Task: estimate the r2SCAN result for SrAgGaSn2 in I-4m2.
Answer: average volume of strontium atoms by Bader partitioning 21.6 Å^3, average volume of silver atoms by Bader partitioning 24.9 Å^3, average volume of gallium atoms by Bader partitioning 23.0 Å^3 and average volume of tin atoms by Bader partitioning 30.7 Å^3

Q: What does r2SCAN give for Ti₃NbIn₂ in Cmmm, #65?
A: The average volume of titanium atoms by Bader partitioning is 13.0 Å^3, the average volume of niobium atoms by Bader partitioning is 22.2 Å^3 and the average volume of indium atoms by Bader partitioning is 24.6 Å^3.

Task: estimate the r2SCAN result for PtAuZn₄ in C2/m, #12.
Answer: average volume of platinum atoms by Bader partitioning 23.7 Å^3, average volume of gold atoms by Bader partitioning 24.2 Å^3 and average volume of zinc atoms by Bader partitioning 14.1 Å^3

Q: What does r2SCAN give for Cu₂InSn in Pmm2, #25?
A: The average volume of copper atoms by Bader partitioning is 13.9 Å^3, the average volume of indium atoms by Bader partitioning is 21.5 Å^3 and the average volume of tin atoms by Bader partitioning is 25.1 Å^3.

Task: estimate the r2SCAN+rVV10 result for BaScPt in P4/nmm, #129.
Answer: average volume of barium atoms by Bader partitioning 35.9 Å^3, average volume of scandium atoms by Bader partitioning 12.2 Å^3 and average volume of platinum atoms by Bader partitioning 43.8 Å^3

Task: estimate the r2SCAN+rVV10 result for Mg₄In₃Bi₂ in P1̄, #2.
Answer: average volume of magnesium atoms by Bader partitioning 9.0 Å^3, average volume of indium atoms by Bader partitioning 33.7 Å^3 and average volume of bismuth atoms by Bader partitioning 43.3 Å^3

Q: What does r2SCAN give for lithium trifluoroberyllate in C2/c, #15?
A: The average volume of lithium atoms by Bader partitioning is 3.0 Å^3, the average volume of beryllium atoms by Bader partitioning is 1.3 Å^3 and the average volume of fluorine atoms by Bader partitioning is 13.7 Å^3.

Task: estimate the r2SCAN+U result for AlCrF₆ in P3̄1c, #163.
Answer: average volume of aluminum atoms by Bader partitioning 3.0 Å^3, average volume of chromium atoms by Bader partitioning 7.4 Å^3 and average volume of fluorine atoms by Bader partitioning 12.3 Å^3

Task: estimate the r2SCAN result for Y₃Pd₄Ga₂ in C2/m, #12.
Answer: average volume of yttrium atoms by Bader partitioning 15.6 Å^3, average volume of palladium atoms by Bader partitioning 24.3 Å^3 and average volume of gallium atoms by Bader partitioning 17.8 Å^3

Task: estimate the r2SCAN result for Ba₂Ag₅In₄ in Fmmm, #69.
Answer: average volume of barium atoms by Bader partitioning 29.6 Å^3, average volume of silver atoms by Bader partitioning 25.5 Å^3 and average volume of indium atoms by Bader partitioning 25.9 Å^3

Task: estimate the r2SCAN+rVV10 result for Ba2PdAuBi2 in P-6m2.
Answer: average volume of barium atoms by Bader partitioning 28.6 Å^3, average volume of palladium atoms by Bader partitioning 28.5 Å^3, average volume of gold atoms by Bader partitioning 31.6 Å^3 and average volume of bismuth atoms by Bader partitioning 37.0 Å^3

Q: What does r2SCAN+rVV10 give for NaCuBr₄ in P2₁/c, #14?
A: The average volume of sodium atoms by Bader partitioning is 9.5 Å^3, the average volume of copper atoms by Bader partitioning is 12.6 Å^3 and the average volume of bromine atoms by Bader partitioning is 34.6 Å^3.

Task: estimate the r2SCAN result for YMgCuAg in F4̄3m, #216.
Answer: average volume of yttrium atoms by Bader partitioning 15.8 Å^3, average volume of magnesium atoms by Bader partitioning 7.0 Å^3, average volume of copper atoms by Bader partitioning 25.8 Å^3 and average volume of silver atoms by Bader partitioning 30.1 Å^3

Task: estimate the r2SCAN+rVV10 result for BaDy₂Se₄ in Pnma, #62.
Answer: average volume of barium atoms by Bader partitioning 26.6 Å^3, average volume of dysprosium atoms by Bader partitioning 16.5 Å^3 and average volume of selenium atoms by Bader partitioning 35.0 Å^3

Q: What does r2SCAN give for La₃Ni₂ in C2/m, #12?
A: The average volume of lanthanum atoms by Bader partitioning is 28.3 Å^3 and the average volume of nickel atoms by Bader partitioning is 22.7 Å^3.

Task: estimate the r2SCAN+rVV10 result for Tl₃HfSb₃Se₈ in R3̄m, #166.
Answer: average volume of thallium atoms by Bader partitioning 30.7 Å^3, average volume of hafnium atoms by Bader partitioning 13.8 Å^3, average volume of antimony atoms by Bader partitioning 21.9 Å^3 and average volume of selenium atoms by Bader partitioning 32.0 Å^3

Task: estimate the r2SCAN+U result for Li₄NiPdO₆ in C2, #5.
Answer: average volume of lithium atoms by Bader partitioning 2.8 Å^3, average volume of nickel atoms by Bader partitioning 6.6 Å^3, average volume of palladium atoms by Bader partitioning 10.6 Å^3 and average volume of oxygen atoms by Bader partitioning 12.1 Å^3

Q: What does r2SCAN+rVV10 give for Rb₃K₃MgCl₈ in R3̄m, #166?
A: The average volume of rubidium atoms by Bader partitioning is 27.8 Å^3, the average volume of potassium atoms by Bader partitioning is 21.3 Å^3, the average volume of magnesium atoms by Bader partitioning is 5.8 Å^3 and the average volume of chlorine atoms by Bader partitioning is 35.9 Å^3.

Task: estimate the r2SCAN result for TiTaPd₆ in P4/mmm, #123.
Answer: average volume of titanium atoms by Bader partitioning 9.9 Å^3, average volume of tantalum atoms by Bader partitioning 13.0 Å^3 and average volume of palladium atoms by Bader partitioning 16.3 Å^3

Task: estimate the r2SCAN result for Y₂AgZn₃ in Fmmm, #69.
Answer: average volume of yttrium atoms by Bader partitioning 16.5 Å^3, average volume of silver atoms by Bader partitioning 25.9 Å^3 and average volume of zinc atoms by Bader partitioning 21.4 Å^3

Task: estimate the r2SCAN+rVV10 result for SnSbTe₂ in P4/mmm, #123.
Answer: average volume of tin atoms by Bader partitioning 25.6 Å^3, average volume of antimony atoms by Bader partitioning 29.1 Å^3 and average volume of tellurium atoms by Bader partitioning 35.0 Å^3

Q: What does r2SCAN+rVV10 give for Pb₃Sb₂Te₂S₄ in R3̄m, #166?
A: The average volume of lead atoms by Bader partitioning is 24.2 Å^3, the average volume of antimony atoms by Bader partitioning is 23.8 Å^3, the average volume of tellurium atoms by Bader partitioning is 39.2 Å^3 and the average volume of sulfur atoms by Bader partitioning is 27.1 Å^3.

Task: estimate the r2SCAN+U result for LuVF₇ in P2₁/m, #11.
Answer: average volume of lutetium atoms by Bader partitioning 11.5 Å^3, average volume of vanadium atoms by Bader partitioning 6.5 Å^3 and average volume of fluorine atoms by Bader partitioning 14.5 Å^3

Task: estimate the r2SCAN result for NaPb₂IO₆ in P2₁/c, #14.
Answer: average volume of sodium atoms by Bader partitioning 7.7 Å^3, average volume of lead atoms by Bader partitioning 21.2 Å^3, average volume of iodine atoms by Bader partitioning 8.3 Å^3 and average volume of oxygen atoms by Bader partitioning 13.8 Å^3

Task: estimate the r2SCAN result for Pd₃Bi₂S₂ in I2₁3, #199.
Answer: average volume of palladium atoms by Bader partitioning 18.1 Å^3, average volume of bismuth atoms by Bader partitioning 25.1 Å^3 and average volume of sulfur atoms by Bader partitioning 21.6 Å^3

Q: What does r2SCAN give for WMo in Cmmm?
A: The average volume of tungsten atoms by Bader partitioning is 16.5 Å^3 and the average volume of molybdenum atoms by Bader partitioning is 15.1 Å^3.

Task: estimate the r2SCAN result for Ni10Ga6B in P-31m.
Answer: average volume of nickel atoms by Bader partitioning 11.6 Å^3, average volume of gallium atoms by Bader partitioning 11.9 Å^3 and average volume of boron atoms by Bader partitioning 7.4 Å^3

Task: estimate the r2SCAN result for MgIrAl₂ in Cmcm, #63.
Answer: average volume of magnesium atoms by Bader partitioning 6.3 Å^3, average volume of iridium atoms by Bader partitioning 39.9 Å^3 and average volume of aluminum atoms by Bader partitioning 10.8 Å^3

Task: estimate the r2SCAN result for Fe5Pt4 in I4/mmm.
Answer: average volume of iron atoms by Bader partitioning 10.8 Å^3 and average volume of platinum atoms by Bader partitioning 17.6 Å^3

Q: What does r2SCAN+rVV10 give for Ba6Ge2NH in P21/c?
A: The average volume of barium atoms by Bader partitioning is 30.9 Å^3, the average volume of germanium atoms by Bader partitioning is 51.4 Å^3, the average volume of nitrogen atoms by Bader partitioning is 18.5 Å^3 and the average volume of hydrogen atoms by Bader partitioning is 13.8 Å^3.

Q: What does r2SCAN give for BaLaAg2 in P4/mmm?
A: The average volume of barium atoms by Bader partitioning is 30.8 Å^3, the average volume of lanthanum atoms by Bader partitioning is 24.7 Å^3 and the average volume of silver atoms by Bader partitioning is 34.0 Å^3.

Q: What does r2SCAN give for TiPt₂Zn in I4/mmm, #139?
A: The average volume of titanium atoms by Bader partitioning is 9.1 Å^3, the average volume of platinum atoms by Bader partitioning is 19.2 Å^3 and the average volume of zinc atoms by Bader partitioning is 11.1 Å^3.